Calculated properties

When Zn2OSe (space group I-42d) (start: r²SCAN, carriers: holes) is calculated with G0W0 from r²SCAN, with spin-orbit coupling where it matters, averaged at 300 K, over all directions, the G₀W₀ mean hole effective mass m_h* is 1.70 m_0.